Simulation summary

Crystal & Symmetry & Case & Method & Mean radial displacement of the defect's first coordination shell (positive outward) [Å] & Largest host-atom relaxation distance [Å] \\
\hline
Li₂LuIn & No. 225 & neutral lutetium vacancy (V_Lu), periodic cell with 32 atoms & GGA-PBE & -0.395 & 0.395 \\
MgCdF4 & Cmmm & neutral Cd vacancy, under +1.5% of biaxial strain in the (010) plane ({110} on the underlying tetragonal axes), 24-atom cell & GGA-PBEsol & 0.122 & 0.239 \\
Li₆SbBi & No. 166 & neutral antimony vacancy (V_Sb), biaxial ε∥ = -0.5% in (0001) ({111} in cubic indices), 32 atoms/cell & GGA-PBEsol & -0.070 & 0.173 \\
Mn₂Co₂N & No. 65 & neutral cobalt vacancy (V_Co), periodic cell with 25 atoms & GGA-PBEsol & -0.027 & 0.085 \\
NiTi₂ & No. 225 & neutral titanium on the nickel site (Ti_Ni), periodic cell with 24 atoms & GGA-PBEsol & 0.057 & 0.057 \\
Mo₂SSe₃ & No. 156 & neutral sulfur vacancy (V_S), periodic cell with 24 atoms & PBE+D3(BJ) & -0.022 & 0.041 \\
B1 ScAs & - & neutral arsenic vacancy (V_As), periodic cell with 32 atoms & GGA-PBEsol & 0.057 & 0.057 \\
Hf₈N₅ & No. 115 & neutral nitrogen vacancy (V_N) (site 4 of 4), periodic cell with 26 atoms & r²SCAN & 0.040 & 0.060 \\
InAlAsSb & No. 156 & neutral arsenic vacancy (V_As), periodic cell with 36 atoms & LDA & -0.528 & 2.325 \\
Si₅C & No. 187 & neutral silicon vacancy (V_Si) (site 1 of 5), periodic cell with 36 atoms & r²SCAN & 0.453 & 0.761 \\
Sn₃GeO₈ & No. 10 & neutral germanium on the tin site (Ge_Sn) (site 2 of 2), periodic cell with 24 atoms & GGA-PBEsol & -0.107 & 0.122 \\
V2MnFe & P4/mmm & neutral Mn vacancy, 32-atom cell & GGA-PBEsol & -0.073 & 0.073 \\